formula  space group  theory  remark  calculated VBM–CBM gap [eV]
C10H6Cl4GaNSe2  P-1  DFT-HSE06  -  1.7
FrNa₂TaSe₄  I-42m  DFT-HSE06  -  2.9
PbTeO₄  C2/c  DFT-r2SCAN  -  2.5
SrTbCuS3  Cmcm  DFT-HSE06  4f levels left out  2.2
LiTl₃Th₂Te₆  C2/m  r²SCAN+rVV10  -  1.3
C12H14Cl2N2O2  C2/c  DFT-HSE06  -  5.0
Pd₃CrTe₈  C2/m  DFT-HSE06  -  0.0
Y₄CSe₃  Cmmm  DFT-HSE06  -  0.0
MgCoAl₃  Pnma  DFT-r2SCAN  -  0.0
RaSrLuBiO₆  Pc  DFT-r2SCAN  -  2.2
Rb₃CaZn₂F₉  P-3m1  DFT-r2SCAN  -  5.7
Sc₈As₄Se₃  C2/m  DFT-r2SCAN  -  0.0
K₄(Se₂)(SeH)₂  C2/m  DFT-HSE06  -  2.3
Ba₄Zn₅Al  I4mm  DFT-r2SCAN  -  0.0
CrBr₂·2H₂O  C2/m  DFT-HSE06  -  2.8
Ru₂Ga  I4/mmm  DFT-r2SCAN  -  0.0
K₂VSeS₂  P-1  r²SCAN+rVV10  -  0.8
Rb₁₂PaO₇  R-3  DFT-HSE06  -  0.0
Ba₂SnBiSb  Pmmn  DFT-HSE06  -  0.0
Ba4SrZn  P4/mmm  DFT-r2SCAN  -  0.0
Na2LiTlBr4  Cmcm  DFT-HSE06  -  5.0
Co₂PdAl₃  P4/mmm  DFT-r2SCAN  -  0.0
C₃H₅CuIN₃S  P2₁/c  r²SCAN+rVV10  -  2.6
LiIn2PaTe4  P2/m  DFT-HSE06  -  0.5
BaUO₄  Pbcm  DFT-HSE06  -  4.0
CaGeTe₂  P4/mmm  r²SCAN+rVV10  -  0.7
SrPd₂Ga  R-3m  DFT-r2SCAN  -  0.0
Zn3GaRhO6  R3m  DFT-HSE06  -  2.3
K4Sr(CN2)3  Im-3m  DFT-HSE06  -  4.8
Cd₂PCl₂  P2₁/c  DFT-HSE06  -  2.3
MnNi₂Pd₈  C2/m  DFT-r2SCAN  -  0.0
Ca2HfRuO6  P21/c  DFT-HSE06  -  1.4